Relaxed structures from a DFT study of interstitial O near the interface of SiO2 on Si(111)

They can include metastable forms and reference structures, such as a clean host or a free molecule. Learned potentials proposed many of the starting structures, and made any amorphous part.

A periodic cell (H12O171Si364), relaxed in HSE06:
547
Lattice="11.5491 13.3358 0 -11.5491 13.3358 0 -0.2515 0.7446 30.4363" pbc="T T T"
Si -2.012 3.619 0.558
Si -2.006 16.944 0.571
Si -0.117 0.276 0.719
Si -5.957 10.332 0.695
Si -1.975 10.261 0.708
Si 1.843 10.273 0.749
Si 5.592 10.329 0.7
Si -3.907 13.523 0.716
Si 7.604 13.539 0.659
Si -0.099 13.606 0.717
Si 0.024 20.231 0.728
Si 3.746 20.26 0.736
Si -1.981 23.579 0.677
Si 1.841 23.611 0.74
Si 1.94 3.44 0.769
Si 0.012 6.911 0.771
Si 3.754 6.923 0.761
Si -7.784 13.709 0.83
Si 3.784 13.728 0.809
Si 1.953 16.785 0.763
Si -5.877 16.93 0.847
Si 5.67 16.934 0.843
Si -3.954 6.862 0.867
Si -3.935 20.188 0.86
Si -3.972 9.172 1.373
Si 7.577 9.164 1.368
Si -3.901 15.795 1.416
Si 7.646 15.799 1.405
Si -0.104 2.502 1.462
Si 1.887 5.715 1.492
Si -1.955 5.803 1.484
Si -7.804 9.147 1.522
Si -0.066 9.144 1.523
Si 3.746 9.147 1.536
Si -9.711 12.511 1.474
Si -5.873 12.517 1.518
Si -1.984 12.463 1.532
Si 1.858 12.517 1.46
Si 5.674 12.518 1.517
Si 9.534 12.461 1.477
Si -0.089 15.834 1.455
Si -1.939 19.134 1.482
Si 1.89 19.053 1.49
Si -0.067 22.467 1.49
Si -5.885 19.147 1.602
Si 5.65 19.151 1.599
Si -7.733 15.834 1.77
Si 3.819 15.838 1.776
Si -0.084 2.492 3.833
Si -1.972 5.8 3.841
Si -3.937 9.159 3.769
Si 7.612 9.156 3.764
Si -9.707 12.493 3.837
Si 1.851 12.497 3.829
Si 9.543 12.475 3.832
Si -3.902 15.806 3.8
Si -0.077 15.826 3.829
Si 7.646 15.807 3.793
Si -1.963 19.134 3.838
Si -0.076 22.474 3.841
Si 1.868 5.771 3.854
Si -7.776 9.148 3.866
Si -0.075 9.144 3.866
Si 3.772 9.15 3.878
Si -5.857 12.493 3.868
Si -1.991 12.475 3.872
Si 5.691 12.495 3.868
Si 1.87 19.11 3.852
Si -5.864 19.155 3.927
Si 5.679 19.156 3.926
Si -7.759 15.821 4.056
Si 3.791 15.824 4.061
Si -3.911 4.696 4.605
Si -2.017 8.038 4.602
Si 1.85 8.012 4.62
Si -5.839 8.058 4.64
Si 5.711 8.057 4.64
Si -7.785 11.379 4.638
Si -3.927 11.361 4.617
Si -0.062 11.371 4.636
Si 3.764 11.381 4.642
Si 7.621 11.362 4.609
Si -1.99 14.706 4.625
Si 9.553 14.7 4.617
Si -3.904 18.032 4.604
Si -0.058 18.03 4.648
Si -2.014 21.373 4.593
Si 1.85 21.351 4.611
Si -0.077 24.703 4.614
Si -0.064 4.696 4.651
Si 3.777 4.719 4.732
Si -9.726 14.699 4.668
Si -5.805 14.699 4.678
Si 1.827 14.699 4.671
Si 5.746 14.701 4.678
Si 3.775 18.057 4.736
Si -3.908 4.707 6.963
Si -0.064 4.704 6.997
Si -2.005 8.038 6.972
Si 1.855 8.026 6.97
Si -5.836 8.054 6.993
Si 5.714 8.054 6.991
Si -7.774 11.377 6.995
Si -3.918 11.36 6.973
Si -0.071 11.373 6.985
Si 3.771 11.379 6.998
Si 7.632 11.363 6.967
Si -9.714 14.697 7.02
Si -5.819 14.697 7.018
Si -1.993 14.707 6.981
Si 1.834 14.698 7.023
Si 5.73 14.699 7.019
Si 9.554 14.704 6.976
Si -3.905 18.042 6.96
Si -0.061 18.039 6.994
Si -2.002 21.375 6.964
Si 1.859 21.365 6.963
Si -0.075 24.707 6.968
Si 3.781 4.714 7.054
Si 3.781 18.052 7.059
Si -0.066 20.27 7.75
Si 1.845 23.587 7.745
Si -0.089 0.246 7.786
Si -1.993 3.594 7.754
Si 1.851 3.59 7.79
Si -3.921 6.926 7.774
Si -0.07 6.932 7.761
Si 3.785 6.943 7.776
Si 1.844 10.249 7.754
Si -5.843 10.272 7.778
Si -1.993 10.259 7.767
Si 5.707 10.274 7.77
Si -7.766 13.6 7.784
Si -3.902 13.575 7.771
Si -0.089 13.585 7.793
Si 3.783 13.602 7.787
Si 7.646 13.577 7.773
Si -5.819 16.931 7.759
Si -1.991 16.932 7.753
Si 1.851 16.927 7.792
Si 5.729 16.933 7.766
Si -3.918 20.263 7.766
Si 3.786 20.282 7.78
Si -1.991 23.596 7.76
Si -1.99 3.603 10.1
Si 1.857 3.595 10.133
Si -3.919 6.933 10.138
Si -0.055 6.935 10.118
Si 3.787 6.935 10.117
Si 1.835 10.245 10.103
Si -5.837 10.271 10.132
Si -1.99 10.266 10.13
Si 5.71 10.275 10.121
Si -7.764 13.604 10.147
Si -3.911 13.576 10.116
Si -0.093 13.586 10.146
Si 3.782 13.605 10.149
Si 7.638 13.581 10.119
Si 11.459 13.584 10.14
Si -5.81 16.933 10.099
Si -1.989 16.939 10.097
Si 1.857 16.933 10.134
Si 5.738 16.935 10.108
Si -3.917 20.269 10.128
Si -0.048 20.275 10.105
Si 3.79 20.272 10.124
Si -1.984 23.605 10.121
Si 1.845 23.584 10.095
Si -0.082 2.484 10.884
Si -1.977 5.829 10.885
Si 1.873 5.817 10.91
Si -0.083 9.143 10.937
Si -7.772 9.16 10.88
Si -3.908 9.163 10.917
Si 3.773 9.161 10.865
Si -9.7 12.463 10.877
Si -5.834 12.487 10.929
Si 1.844 12.463 10.878
Si 5.713 12.489 10.924
Si -3.893 15.799 10.87
Si -0.081 15.823 10.885
Si 7.655 15.804 10.883
Si -7.739 15.854 10.882
Si 3.807 15.855 10.886
Si -5.849 19.144 10.898
Si 5.701 19.144 10.914
Si -1.969 19.169 10.866
Si 1.874 19.157 10.91
Si -3.905 22.503 10.895
Si -0.071 22.483 10.923
Si -2.015 12.479 10.957
Si 9.537 12.481 10.951
Si -0.075 2.488 13.224
Si -1.957 5.836 13.23
Si 3.766 9.161 13.197
Si 1.833 12.45 13.219
Si -9.707 12.451 13.22
Si -3.876 15.795 13.211
Si -0.074 15.828 13.223
Si 7.671 15.802 13.228
Si -7.72 15.884 13.226
Si 3.823 15.886 13.229
Si -1.945 19.178 13.205
Si -3.898 22.51 13.247
Si 3.776 22.496 13.218
Si 1.89 5.816 13.269
Si -0.098 9.137 13.309
Si -3.902 9.167 13.276
Si -5.835 12.492 13.291
Si -2.04 12.491 13.327
Si 5.71 12.494 13.283
Si 9.513 12.493 13.32
Si -5.852 19.135 13.252
Si 5.697 19.134 13.273
Si 1.89 19.157 13.27
Si -0.075 22.48 13.292
Si -9.65 14.715 13.827
Si 1.895 14.713 13.83
Si -3.873 4.699 13.93
Si 5.705 8.055 13.906
Si -3.864 18.034 13.876
Si -0.043 4.705 14.015
Si -5.843 8.047 13.951
Si 1.869 8.041 14.024
Si -7.771 11.367 14.02
Si 3.772 11.365 14.003
Si -5.82 14.745 14.01
Si 5.723 14.746 14.006
Si -0.041 18.046 14.014
Si 1.881 21.378 14.043
Si -0.107 24.714 14.046
Si -2.027 8.016 14.133
Si -0.114 11.375 14.056
Si -1.967 14.729 14.105
Si 9.58 14.727 14.112
Si -2.009 21.367 14.083
Si -3.952 11.357 14.172
Si 7.598 11.359 14.152
Si -7.762 18.066 14.183
Si 3.781 18.069 14.187
Si -9.609 14.693 16.108
Si 1.935 14.69 16.111
Si 5.708 8.059 16.212
Si -3.824 18.009 16.174
Si 7.706 17.999 16.243
Si -5.842 8.045 16.268
Si 3.739 11.354 16.343
Si 5.718 14.758 16.344
Si -0.007 4.713 16.36
Si 1.881 8.047 16.367
Si -7.799 11.361 16.366
Si -0.176 11.368 16.411
Si -5.816 14.76 16.352
Si -0.003 18.06 16.361
Si 1.899 21.386 16.395
Si -0.165 24.709 16.399
Si -2.059 7.951 16.531
Si 9.608 14.747 16.506
Si -1.935 14.757 16.495
Si -2.022 21.322 16.463
Si -3.998 11.336 16.587
Si 7.55 11.337 16.559
Si -7.755 18.074 16.634
Si 3.784 18.079 16.636
Si -11.469 13.628 17.036
Si -7.738 13.605 17.023
Si 0.076 13.629 17.044
Si 3.805 13.591 17.01
Si -4.028 20.168 17.02
Si 1.829 3.455 17.147
Si 1.769 10.283 17.069
Si -3.924 13.645 17.149
Si 7.605 13.639 17.138
Si 1.826 16.792 17.147
Si -5.697 16.998 17.119
Si 1.777 23.627 17.077
Si -1.917 3.683 17.235
Si -4.083 6.79 17.159
Si -0.02 6.926 17.158
Si 3.862 7.073 17.243
Si 5.564 10.171 17.233
Si -1.92 17.033 17.219
Si 5.817 16.983 17.151
Si -0.019 20.278 17.154
Si -5.983 10.165 17.268
Si -2.06 10.175 17.303
Si 3.866 20.402 17.312
Si -2.053 23.528 17.277
H 3.754 13.622 18.489
H -7.8 13.652 18.503
O -10.982 13.777 18.611
O 0.552 13.792 18.623
O -4.459 19.866 18.597
O 1.511 2.99 18.716
O -4.612 6.457 18.71
O 1.646 10.323 18.699
O 1.521 16.33 18.72
O -5.234 17.234 18.701
O 1.655 23.669 18.706
O 4.111 7.523 18.823
O 5.256 9.889 18.846
O -4.11 13.844 18.773
O 7.369 13.809 18.76
O 6.173 17.204 18.756
O -1.798 3.915 18.873
O -6.289 9.867 18.883
O -1.821 17.275 18.859
O 4.139 20.807 18.914
O -2.017 23.333 18.924
O -2.029 9.989 18.952
Si 0.182 6.832 19.491
Si -10.382 14.967 19.531
Si 1.2 14.963 19.532
Si -4.841 18.582 19.512
Si 0.227 20.179 19.483
Si 6.591 18.497 19.649
Si 4.537 8.764 19.799
H 1.309 19.226 19.817
H 1.22 5.857 19.899
Si -7.005 8.757 19.855
O -1.282 6.284 20.02
O 0.612 8.302 20.074
Si 1.621 9.577 20.121
O 7.896 11.638 20.119
O -3.601 11.683 20.143
Si 7.984 13.245 20.124
O -1.197 19.593 20.067
O 0.631 21.646 20.095
Si 1.622 22.938 20.135
Si -1.995 4.828 20.209
Si -3.533 13.291 20.156
O 9.524 13.692 20.239
O 2.544 14.43 20.25
Si -1.98 18.172 20.211
O -2.012 13.772 20.343
O -9.06 14.445 20.291
O -6.211 19.05 20.309
Si -2.662 10.392 20.383
Si -2.67 23.713 20.353
O -3.589 4.896 20.467
O 3.151 9.227 20.488
O -3.57 18.339 20.461
O 3.15 22.581 20.514
O 0.045 1.89 20.655
O 0.128 15.221 20.706
O 5.334 18.692 20.664
O -3.545 22.53 21.005
O -6.023 8.516 21.143
O 5.527 8.499 21.065
O -3.565 9.24 21.055
O -6.696 17.931 21.087
O 1.115 10.651 21.203
O 1.094 24.025 21.194
O -1.498 10.711 21.433
O -4.379 13.876 21.364
O 7.212 13.854 21.369
Si -0.904 14.205 21.423
Si 10.558 14.206 21.36
O -1.52 24.064 21.411
O -1.344 4.193 21.529
O 4.762 14.706 21.541
O -6.83 14.758 21.541
O -1.421 17.463 21.528
Si -8.424 14.833 21.713
Si 3.166 14.788 21.688
O -0.148 12.882 21.94
O -0.211 26.256 21.945
Si 6.728 9.072 21.994
Si -0.116 11.273 22.015
Si -0.147 24.643 22.002
Si -4.831 9.158 22.06
O 2.715 16.282 22.13
O -8.885 16.33 22.15
Si 5.198 18.815 22.273
Si -5.556 14.237 22.363
Si 6.026 14.175 22.377
O 9.808 15.1 22.493
O -5.212 10.618 22.642
O -1.524 15.079 22.639
Si -6.602 18.568 22.611
O 1.4 20.128 22.568
O -4.911 6.07 22.677
O 1.343 7.109 22.677
O 6.368 10.494 22.671
O -5.105 19.139 22.74
Si -1.19 3.263 22.83
O 2.639 13.762 22.831
O 3.946 19.739 22.756
O 3.81 6.337 22.938
O -8.922 13.814 22.876
Si -1.12 16.641 22.869
H 0.611 20.53 22.931
H 0.609 7.591 23.056
O 5.139 17.4 23.052
O 5.596 12.874 23.194
O -5.979 12.976 23.246
O 0.42 16.75 23.244
O 0.324 3.039 23.263
O -4.432 21.511 23.292
O -4.435 8.379 23.443
O 6.547 15.261 23.436
O -5.004 15.362 23.364
Si 1.864 3.337 23.524
O 0.023 10.798 23.54
Si 1.983 16.705 23.518
O 0.003 24.176 23.528
Si 2.554 19.654 23.602
Si 2.369 6.37 23.683
O -6.702 17.344 23.654
Si 6.053 11.505 23.879
Si -5.512 11.59 23.89
O 1.993 4.845 23.989
Si -4.521 6.868 24.007
Si -4.585 20.058 23.955
O -1.871 3.98 24.093
O -1.879 17.255 24.135
O 2.443 18.123 24.07
Si 5.979 16.574 24.153
Si 2.273 14.021 24.394
Si -9.268 14.077 24.445
Si -5.581 16.438 24.39
O -3.13 6.291 24.626
O 2.342 15.609 24.648
O -3.178 19.525 24.572
O -10.783 13.641 24.733
O 0.761 13.569 24.677
O -9.153 15.672 24.684
O 4.818 11.025 24.796
O -6.737 11.072 24.798
O 7.224 17.348 24.799
O -4.241 11.821 24.882
O 7.32 11.751 24.868
H -1.692 13.125 24.899
H 9.87 13.119 24.868
O -4.322 17.253 24.941
Si 0.713 23.92 24.942
O 2.29 24.233 24.932
Si 0.713 10.567 24.969
O 2.291 10.869 24.966
O 2.358 20.469 24.998
Si -2.908 4.726 25.051
O 2.3 7.065 25.143
Si -2.912 17.999 25.091
O -5.762 19.936 25.075
O 5.805 19.94 25.055
O 0.576 9.01 25.327
O 3.326 13.231 25.328
O 0.587 22.358 25.28
O -8.234 13.258 25.372
O 4.996 16.213 25.379
Si 3.551 11.649 25.578
Si -8.014 11.67 25.583
Si -0.435 13.059 25.64
Si -0.441 26.403 25.643
O -6.334 15.803 25.66
O -0.02 11.533 26.035
O -0.004 24.88 26.024
Si 1.46 21.264 26.081
Si 1.421 7.928 26.175
Si -4.064 12.019 26.482
Si 7.527 11.977 26.46
O -2.447 4.63 26.599
O -2.407 17.958 26.627
Si 5.73 19.608 26.642
Si -5.84 19.566 26.651
O 7.507 13.541 26.849
O 8.927 11.298 26.906
O -2.655 11.364 26.95
O -4.151 13.577 26.901
Si 5.085 16.602 26.943
O 0.328 20.465 26.947
O 0.276 7.148 27.025
O 10.927 13.933 26.984
O -0.553 13.955 26.966
O -5.828 17.999 27.019
O 5.808 18.05 27.047
Si -6.423 16.499 27.115
O -4.53 7.057 27.171
O -7.817 11.432 27.175
O 3.761 11.448 27.172
O -4.507 20.263 27.192
O 2.456 21.906 27.184
O 4.359 6.799 27.291
O 2.438 8.577 27.253
O -5.225 11.242 27.254
O 6.356 11.258 27.276
O 4.354 20.132 27.265
O 3.638 16.671 27.628
O 5.91 15.465 27.722
O -7.918 16.593 27.67
O -0.625 3.129 27.806
O -0.974 9.401 27.81
O -3.014 15.709 27.798
O 8.471 15.749 27.814
O -0.579 16.47 27.841
O -0.934 22.696 27.79
Si -2.131 3.701 27.891
O -10.006 15.078 27.937
Si -2.095 17.018 27.909
Si 3.755 8.076 28.047
O -6.689 9.223 28.043
O 4.875 9.228 28.027
Si -6.564 10.827 28.008
Si 5.007 10.832 28.008
Si 7.292 14.687 27.966
O 1.594 15.091 27.956
Si 3.743 21.404 28.025
Si -0.054 1.636 28.062
Si -0.698 7.823 28.128
Si -2.284 10.31 28.117
Si -4.21 14.687 28.073
Si -0.003 14.974 28.071
O -5.569 15.552 28.097
O -2.078 20.368 28.109
Si -0.647 21.114 28.074
Si -2.263 23.584 28.078
O -2.128 7.08 28.161
O -3.499 22.539 28.188
Si -3.625 7.665 28.322
O -3.523 9.274 28.269
Si -3.582 20.931 28.293
Si -8.898 15.922 28.745
Si 2.703 15.97 28.728
O -2.321 4.424 29.333
O -2.322 17.735 29.347
O -0.471 1.077 29.515
O -2.099 11.111 29.502
O -6.493 11.349 29.525
O 5.057 11.34 29.53
O -4.075 14.006 29.524
O 7.302 14.076 29.458
O -0.439 14.389 29.511
O 0.012 20.949 29.532
O 3.37 21 29.531
O -2.119 24.388 29.467
O 1.952 3.772 29.617
O -0.024 7.671 29.575
O 3.404 7.675 29.557
O 3.533 14.92 29.65
O 1.99 17.141 29.61
O -4.33 7.26 29.698
H 1.6 10.976 29.694
O -8.093 14.854 29.664
O -4.265 20.573 29.694
H 1.608 24.333 29.685
H -6.293 17.713 29.807
H 5.255 17.698 29.8
